crystal, symmetry, system, method, D_calc [g/cm^3], volume dilatation referred to a perfect lattice of as many sites (uncertain by no less than 0.5 percentage points) [%]
Cu, Fm-3m, "random distribution of Ag on the Cu sublattice, 25.0 for every 100 atomic sites of the perfect crystal", PBEsol, 9.75, 12.8